* (111)-oriented Si with 100% of its top-layer atoms carrying one CH$_3$ apiece, etch step (*Si)3Si(CH3) + HCl(g) → (*Si)3SiCl + CH4(g) (HCl replacing CH3), 1.15 nm² slab model: r²SCAN+rVV10 (remark: this method missed its lab check on barriers; a lower path may exist) activation barrier (from the adsorbed state) 2.13 eV, transition-state energy (relative to the separated reactants) 1.98 eV, reverse barrier (from the adsorbed products) 3.39 eV, overall barrier (largest rise from any state to a later one, desorption included) 2.13 eV
* H-terminated 4H-SiC(0001) (one H per surface Si atom), etch step (*C)3Si• + CF4(g) → (*C)3SiF + CF3(g) (the dangling bond taking F from CF4), 0.98 nm² slab model: RPBE//r²SCAN+rVV10 (remark: r2SCAN+rVV10 missed its lab check on barriers; on the hexagonally stacked one of this polytype's two terraces; semilocal DFT tends to lower or remove radicals' barriers) activation barrier (from the adsorbed state) 1.06 eV, transition-state energy (relative to the separated reactants) 1.08 eV, reverse barrier (from the adsorbed products) 1.94 eV
* hydroxylated (101) surface of α-cristobalite SiO$_2$, 4.9 OH nm⁻², all single silanols, reaction O-WCl4* + H2 → O-WHCl3* + HCl (co-reactant's ligand exchange; following O-H* + WCl5 → O-WCl4* + HCl; the grafted W is bonded to one O and one OH of the surface), lateral cell area of 1.63 nm²: HSE06-D3(BJ)//r²SCAN+rVV10 (remark: r2SCAN+rVV10 missed its lab check on barriers) activation barrier (from the adsorbed state) 0.95 eV, transition-state energy (relative to the separated reactants) 0.83 eV, reverse barrier (from the adsorbed products) 0.29 eV, overall barrier (largest rise from any state to a later one, desorption included) 0.95 eV
* CuCl(110), ligand transfer Cl* + Ga(CH3)3 → CH3* + GaCl(CH3)2, which hands CH3 to a top Cu atom (originally bonded to 3 Cl), A = 1.60 nm² per surface cell: HSE06-D3(BJ)//r²SCAN+rVV10 (remark: r2SCAN+rVV10 missed its lab check on barriers; a higher saddle may lie on the way; a lower path may exist; other bonds change too; the whole slab distorted, so it may not be the real surface) activation barrier (from the adsorbed state) 1.30 eV, transition-state energy (relative to the separated reactants) 0.62 eV, reverse barrier (from the adsorbed products) 0.77 eV
* Cl/Si$_{0.5}$Ge$_{0.5}$(100)-(2×1) at a coverage of one Cl on each dimer atom, etch step (*Si)SiCl3 + *Ge-Cl → *Si-*Ge + SiCl4(g), where the two that stay were already bonded before the step (SiCl4 leaving, with a neighbour's Cl; once the site has reacted with 2 Cl2), on the Si atom starting with three Si–Cl bonds (2.05, 2.05, 2.06 Å) and one Si–Si bond (2.46 Å), rupture of the 2.46 Å bond, 1.22 nm² per cell: RPBE//r²SCAN+rVV10 (remark: r2SCAN+rVV10 missed its lab check on barriers; includes the strain of a crowded layer; one random arrangement of the alloy) activation barrier 0.07 eV
* TiN(111) with a full monolayer of NH in the next-layer N positions, reaction N-H* + TiBr4 → N-TiBr3* + HBr (first ligand exchange), lateral cell area of 0.93 nm²: RPBE//r²SCAN+rVV10 (remark: r2SCAN+rVV10 missed its lab check on barriers; a higher saddle may lie on the way; a lower path may exist) activation barrier (largest rise from a minimum to a saddle) 1.57 eV, transition-state energy (relative to the separated reactants) 1.32 eV, reverse barrier (from an intermediate) 0.47 eV
* chlorinated rutile TiO$_2$(110) surface with 2.6 terminal and 2.6 bridging Cl atoms per nm², etch step *TiCl2 + HF(g) → *TiCl2-F + H (on 1 O), where F is shared with Ti (HF splitting its H-F bond), site with one Ti initially coordinated to four O (1.83, 1.84, 1.96, 2.01 Å) and two Cl (2.47, 2.50 Å), 1.15 nm² surface cell: r²SCAN+rVV10 (remark: not checked against measurements; a higher saddle may lie on the way; includes the strain of a crowded layer; sensitive to the slab's thickness; the saddle covers only a later part of the step) activation barrier (from the adsorbed state) 1.29 eV, transition-state energy (relative to the separated reactants) 0.30 eV
* carbon-doped oxide (SiCOH) with one CH3 for every three Si (amorphous Si$_{30}$C$_{10}$O$_{55}$H$_{30}$ model), reaction Si-O + H2S → Si-SH + H-O of one molecule with one Si-O bond, at the bond with the lowest-energy activated complex found: PBE0-D3(BJ) on r²SCAN+rVV10 geometries (remark: barely checked against measurements; the glass is a bond-switching model; probably about 0.2 eV too low, to judge by coupled cluster on molecules) activation barrier (from the molecule's lowest state beside the bond) 1.60 eV
* H-terminated Ge(001)-(2×1) except at the reaction site, reaction GeCl4(g) → GeCl3* + Cl* (dissociative adsorption; GeCl3 goes to the Ge atom and Cl to the Sn atom) at the two atoms of one dimer (bare Ge and bare Sn), lateral cell area of 2.56 nm²: RPBE//r²SCAN+rVV10 (remark: r2SCAN+rVV10 missed its lab check on barriers; the saddle covers only part of the step) activation barrier (from the adsorbed state) 0.11 eV, transition-state energy (relative to the separated reactants) 0.42 eV
* hydroxylated bixbyite In2O3(111), with 3.4 bridging OH per nm², reaction O-Ga(NMe2)2* + H2O → O-Ga(NMe2)(OH)* + HNMe2 (co-reactant's ligand exchange; following O-H* + Ga(NMe2)3 → O-Ga(NMe2)2* + HNMe2; the grafted Ga is bonded to two O of the surface), 1.78 nm² cell: rev-vdW-DF2//r²SCAN+rVV10 (remark: r2SCAN+rVV10 missed its lab check on barriers; a higher saddle may lie on the way; the barrier may be largely the molecule's release from another site) activation barrier (from the adsorbed state) 1.47 eV, transition-state energy (relative to the separated reactants) 0.38 eV, reverse barrier (from the adsorbed products) 1.20 eV
* unterminated a-Al$_2$O$_3$ slab, etch step *AlF + HF(g) → *AlF-F + H (on 1 O) (HF splitting its H-F bond; once the site has reacted with 1 HF), at a site with one Al that starts bonded to F at 1.66, O at 1.71, O at 1.79 and O at 1.83 Å, 1.11 nm² cell: RPBE//r²SCAN+rVV10 (remark: not checked against measurements; one patch of a glass that a learned potential made) activation barrier (from the adsorbed state) 0.24 eV, transition-state energy (relative to the separated reactants) -0.25 eV, reverse barrier 0.50 eV
* ZnF$_2$(110), ligand transfer F* + AlCl2(CH3) → Cl* + AlFCl(CH3), which hands Cl to a top Zn atom (originally bonded to 5 F), A = 1.65 nm² per surface cell: rev-vdW-DF2//r²SCAN+rVV10 (remark: r2SCAN+rVV10 missed its lab check on barriers; no saddle was found) activation barrier (from the adsorbed state) 1.77 eV
* otherwise clean AlAs(110), reaction CH3* + H* → CH4(g) (recombinative desorption) at two bonded surface atoms (Al-CH3 and As-H), 1.36 nm² cell: HSE06-D3(BJ)//r²SCAN+rVV10 (remark: r2SCAN+rVV10 missed its lab check on barriers; a higher saddle may lie on the way) activation barrier 1.43 eV, reverse barrier (from the adsorbed products) 1.56 eV
* Ge(100)-(2×1), with one Br on each dimer atom, etch step (*Ge)GeBr3 + HBr(g) → *GeH + GeBr4(g) (HBr breaking the last Ge-Ge back bond; once the site has reacted with 2 Br2), 1.28 nm² cell: r²SCAN+rVV10 (remark: this method missed its lab check on barriers; a barrierless path may exist; a higher saddle may lie on the way; includes the strain of a crowded layer; other bonds change too; the saddle covers only a later part of the step) activation barrier (from the start of the path) 0.75 eV, transition-state energy (relative to the separated reactants) -0.40 eV
* OH-covered a-InGaZnO$_4$ with 6.9 OH sites per nm², reaction OH* + EtOH → OEt* + H2O (surface group's replacement), lateral cell size 1.16 nm²: r²SCAN+rVV10 (remark: not checked against measurements; one patch of a glass that a learned potential made; the barrier may be largely the molecule's release from another site) activation barrier (from the adsorbed state) 0.70 eV, transition-state energy (relative to the separated reactants) -0.48 eV, reverse barrier (from the adsorbed products) 0.37 eV, overall barrier (largest rise from any state to a later one, desorption included) 1.19 eV
* GaP(110) (clean surface), reaction H2O(g) → OH* + H* (dissociative adsorption; OH goes to the Ga atom and H to the P atom) at two bonded surface atoms (bare Ga and bare P), lateral cell size 1.25 nm²: HSE06-D3(BJ)//r²SCAN+rVV10 (remark: r2SCAN+rVV10 missed its lab check on barriers) activation barrier (from the adsorbed state) 1.60 eV, transition-state energy (relative to the separated reactants) 0.56 eV, reverse barrier 1.29 eV